Simulation summary

compound; symmetry; method; result
ErI3; #12; r²SCAN+rVV10 shifted to the HSE06 gap; "refractive index at 589 nm normal to the ab plane 2.15; refractive index n_a at 589 nm 2.19; n_b(589 nm) 2.19"
L-LiTa3O8; -; r²SCAN shifted to the HSE06 gap; "refractive index at 589 nm in a direction 36° from the a axis 2.12; refractive index at 589 nm at 19° to the c axis 2.18; n_b(589 nm) 2.19"
CsK2HgBr5; #71; r²SCAN+rVV10 shifted to the HSE06 gap; "refractive index n_a at 589 nm 1.95; n_b(589 nm) 1.87; n_c(589 nm) 1.87"
C4H20I8N2O4Sb2; #14; r²SCAN shifted to the HSE06 gap + spin-orbit coupling; "n_b(589 nm) 2.59; refractive index n_a at 589 nm 2.62; n_c(589 nm) 2.64"
PbMgSn2Br8; #10; r²SCAN+rVV10 shifted to the HSE06 gap; "refractive index at 589 nm in a direction 5° from the a axis 2.35; refractive index approximately perpendicular to (001) at a wavelength of 589 nm 2.35; n_b(589 nm) 2.37"
PbSnIBr3; #63; r²SCAN shifted to the HSE06 gap + spin-orbit coupling; "refractive index n_a at 589 nm 2.60; n_b(589 nm) 2.50; n_c(589 nm) 2.70"
LiCaYS3; #12; r²SCAN shifted to the HSE06 gap; "refractive index at 589 nm at 8° to the c axis 2.37; n_b(589 nm) 2.41; refractive index at 589 nm nearly parallel to a* 2.41"
AgRhS2; #166; r²SCAN shifted to the HSE06 gap; "n_⊥c (λ = 589 nm) 3.79; n_c(589 nm) 4.22"
CsBaSb; #129; r²SCAN+rVV10 shifted to the HSE06 gap; "n_⊥c (λ = 589 nm) 3.28; n_c(589 nm) 3.19"
(ClF)(Cl2)2; #8; r²SCAN+rVV10 shifted to the HSE06 gap; "n_b(589 nm) 1.49; refractive index at 589 nm normal to the ab plane 2.03; refractive index n_a at 589 nm 2.13"
LiNpCl5; #15; r²SCAN+rVV10 shifted to the HSE06 gap; "refractive index at 589 nm in a direction 58° from the a axis 1.75; n_b(589 nm) 1.79; refractive index at 589 nm at 29° to the c axis 1.79"
CoFeS2; Aem2; r²SCAN+rVV10 shifted to the HSE06 gap; "refractive index n_a at 589 nm 4.58; n_b(589 nm) 4.60; n_c(589 nm) 2.69"